Computed values

Q: What does r²SCAN+rVV10 give for Sc₂C(0001) grown on CdCN₂(011̄2)?
A: The shortest distance across is 2.19 Å and the interface dipole is 0.475 eV.